{"formula": "rhombohedral Ba3Se4Zn", "sg": "R-3c", "case": "uniaxially strained by -0.8% along [0001]", "xc": "DFT-PBEsol", "average volume per atom [Å3/atom]": 31.4}
{"formula": "tetragonal Al4CeIrSi2", "sg": "P4/mmm", "xc": "rVV10", "remark": "doubtful: the average over energy may be far from the value at the Fermi level itself, and can even change the other way", "density of states within about 0.2 eV of the Fermi energy [states/eV per atom]": 0.859}
{"formula": "tetragonal BiScZr", "sg": "I4/mmm", "xc": "MACE-MPA-0 (machine-learned potential)", "ΔH_f [eV atom⁻¹]": -0.50}
{"formula": "tetragonal GaH5K2", "sg": "P4/mmm", "xc": "DFT-HSE06", "remark": "doubtful: two programs disagree under PBEsol", "average volume per atom [Å3/atom]": 15.6}
{"formula": "trigonal Ge2Te3", "sg": "P-31m", "case": "uniaxially strained by +0.5% along [0001]", "xc": "r2SCAN+rVV10", "mean transverse normal strain [%]": -0.073}
{"formula": "triclinic C20H16Br2", "sg": "P-1", "case": "external pressure of 1.5 GPa", "xc": "HSE06+D3", "calculated smallest direct gap [eV]": 4.248}
{"formula": "rhombohedral Mo6Ru7", "sg": "R-3m", "xc": "DFT-PBEsol", "calculated E_g [eV]": 0.00}
{"formula": "rhombohedral BiCa2O6Pb", "sg": "R3", "xc": "DFT (LDA)", "density of states within about 0.2 eV of the Fermi energy [states/eV per atom]": 0.207}